DFT results

gaseous Fe(CO)4(OH2)⁺, doublet, cation of: aquatetracarbonyliron; ωB97X-D3(BJ); max Hirshfeld ρ_spin on one CO ligand: 0.02; Hirshfeld spin population on the aqua ligand: 0.02
bixbyite indium oxide [Ia-3], mercury on the indium site, q = +1, 6-fold coordinated In site, host In–O bond lengths 2.13–2.23 Å; r2SCAN; mean Bader charge per atom for 2 O atoms lying 4.6 Å from the defect center: -1.27 e
the gas-phase reaction VEt4 → VEt3 + Et; CCSD(T)//PBE0-D3(BJ); DH_298 (bond dissociation enthalpy): 203.1 kJ/mol
tetragonal La2Ni5C3 [P4/mbm], r2SCAN-relaxed structure; r2SCAN + SOC + Boltzmann transport with a constant mean free path (remark: the same calculation in r2SCAN missed its lab check); normal Hall coefficient at 295 K (low field along a, negative for n-type conduction): 32.2 ×10⁻¹⁰ m³/C; low-field ordinary R_H (295 K, H ∥ c): 54.8 ×10⁻¹⁰ m³/C; ordinary Hall effect (OHE) coefficient averaged over orientations at 295 K (weak field, negative for electrons): 39.7 ×10⁻¹⁰ m³/C
GaN (wurtzite), Sc content 33.3% of cation sites, (0001) growth plane, +2% biaxial strain, disorder represented by a single quasi-random Ga32Sc16N48 supercell; PBEsol (remark: not checked against measurements); static dielectric constant perpendicular to c at fixed strain: 11.76; static relative permittivity ε_r along c at constant strain: 15.72
amorphous InGaZnO4 (cooled at 270 K/ps), O atom (bonded to 2 In and 1 Ga at 1.92 to 2.19 Å), defect-free, quenched sample 1; r2SCAN with semicore states (remark: such values missed their lab check; a learned potential made the glass); ¹⁷O QCC (C_Q): 2.71 MHz
CH2 adsorbed on bare W(110), coverage 0.88 per nm², intact; vdW-DF2 (remark: the same calculation in r2SCAN+rVV10 missed its lab check); electronic adsorption energy ΔE_ads, exothermic negative: -4.26 eV
cubic TiN (titanium nitride) [Fm-3m], Ni substituting for Ti at the cation-centred (111) coherent twin boundary; RPBE on r2SCAN geometries (remark: not checked against measurements; the reference site may not be converged; a lower structure may be missing); segregation energy at the site closest to the fault plane (negative = bound): 0.109 eV